{"compound": "surface-bound MoF₅ on (101̄1)-oriented hexagonal MoSi₂ with silicon termination", "method": "r2SCAN+rVV10//rev-vdW-DF2", "remark": "the same calculation in rev-vdW-DF2 missed its lab check on binding energies; the surface itself rearranges", "harmonic free energy of adsorption at 10 Pa (200 °C) [eV]": -1.46, "harmonic free energy of adsorption at 10 Pa (300 °C) [eV]": -1.16, "harmonic free energy of adsorption at 10 Pa (400 °C) [eV]": -0.86}
{"compound": "AlH2(N(CH3)2) adsorbed on Al-terminated θ-CuAl2(001)", "method": "optB88-vdW//rev-vdW-DF2", "remark": "the same calculation in rev-vdW-DF2 missed its lab check on binding energies; some starts fell apart, so it may be short-lived", "harmonic free energy of adsorption at 10 Pa (200 °C) [eV]": -0.90, "harmonic free energy of adsorption at 10 Pa (300 °C) [eV]": -0.62, "harmonic free energy of adsorption at 10 Pa (400 °C) [eV]": -0.35}
{"compound": "Si2Cl6 adsorbed on Ni-terminated δ-Ni2Si(100) (axes b < a < c)", "method": "rev-vdW-DF2", "remark": "this method missed its lab check on binding energies", "harmonic free energy of adsorption at 10 Pa (200 °C) [eV]": 0.26, "harmonic free energy of adsorption at 10 Pa (300 °C) [eV]": 0.52, "harmonic free energy of adsorption at 10 Pa (400 °C) [eV]": 0.79}
{"compound": "AlF₃ on Al-terminated Al₃Ti(110)", "method": "rev-vdW-DF2", "remark": "this method missed its lab check on binding energies", "harmonic free energy of adsorption at 10 Pa (200 °C) [eV]": -0.89, "harmonic free energy of adsorption at 10 Pa (300 °C) [eV]": -0.63, "harmonic free energy of adsorption at 10 Pa (400 °C) [eV]": -0.39}
{"compound": "SiI₃N(CH₃)₂ on the Si-terminated C49-TiSi₂(021) surface (a < c < b)", "method": "r2SCAN+rVV10//rev-vdW-DF2", "remark": "the same calculation in rev-vdW-DF2 missed its lab check on binding energies; some starts fell apart, so it may be short-lived", "harmonic free energy of adsorption at 10 Pa (200 °C) [eV]": 0.69, "harmonic free energy of adsorption at 10 Pa (300 °C) [eV]": 0.99, "harmonic free energy of adsorption at 10 Pa (400 °C) [eV]": 1.28}
{"compound": "Ru(tmm)(CO)3 adsorbed on Ru(10-15)", "system": "tmm: trimethylenemethane", "method": "rev-vdW-DF2", "remark": "this method missed its lab check on binding energies", "harmonic free energy of adsorption at 10 Pa (200 °C) [eV]": -3.39, "harmonic free energy of adsorption at 10 Pa (300 °C) [eV]": -3.09, "harmonic free energy of adsorption at 10 Pa (400 °C) [eV]": -2.79}
{"compound": "BH2N(CH3)2 adsorbed on W(110)", "method": "optB88-vdW//rev-vdW-DF2", "remark": "the same calculation in rev-vdW-DF2 missed its lab check on binding energies", "harmonic free energy of adsorption at 10 Pa (200 °C) [eV]": -1.23, "harmonic free energy of adsorption at 10 Pa (300 °C) [eV]": -0.94, "harmonic free energy of adsorption at 10 Pa (400 °C) [eV]": -0.66}
{"compound": "SiF₃N(CH₃)₂ on Si-terminated TaSi₂(101̄2)", "method": "optB88-vdW//rev-vdW-DF2", "remark": "the same calculation in rev-vdW-DF2 missed its lab check on binding energies", "harmonic free energy of adsorption at 10 Pa (200 °C) [eV]": 0.67, "harmonic free energy of adsorption at 10 Pa (300 °C) [eV]": 0.94, "harmonic free energy of adsorption at 10 Pa (400 °C) [eV]": 1.20}
{"compound": "CO₂ on Si-terminated Mo₃Si(110)", "method": "r2SCAN+rVV10//rev-vdW-DF2", "remark": "the same calculation in rev-vdW-DF2 missed its lab check on binding energies", "harmonic free energy of adsorption at 10 Pa (200 °C) [eV]": 0.72, "harmonic free energy of adsorption at 10 Pa (300 °C) [eV]": 0.97, "harmonic free energy of adsorption at 10 Pa (400 °C) [eV]": 1.22}
{"compound": "TiI₄* on Si-terminated TiSi(210) (cell axes b < c < a)", "method": "RPBE//rev-vdW-DF2", "remark": "the same calculation in rev-vdW-DF2 missed its lab check on binding energies", "harmonic free energy of adsorption at 10 Pa (200 °C) [eV]": 0.35, "harmonic free energy of adsorption at 10 Pa (300 °C) [eV]": 0.62, "harmonic free energy of adsorption at 10 Pa (400 °C) [eV]": 0.90}
{"compound": "cyclopentadiene molecule adsorbed on the (111) face of platinum", "method": "optB88-vdW//rev-vdW-DF2", "remark": "the same calculation in rev-vdW-DF2 missed its lab check on binding energies", "harmonic free energy of adsorption at 10 Pa (200 °C) [eV]": -0.81, "harmonic free energy of adsorption at 10 Pa (300 °C) [eV]": -0.51, "harmonic free energy of adsorption at 10 Pa (400 °C) [eV]": -0.22}
{"compound": "SiCl₄ on Si-terminated NbSi₂(101̄2)", "method": "optB88-vdW//rev-vdW-DF2", "remark": "the same calculation in rev-vdW-DF2 missed its lab check on binding energies", "harmonic free energy of adsorption at 10 Pa (200 °C) [eV]": 0.66, "harmonic free energy of adsorption at 10 Pa (300 °C) [eV]": 0.89, "harmonic free energy of adsorption at 10 Pa (400 °C) [eV]": 1.11}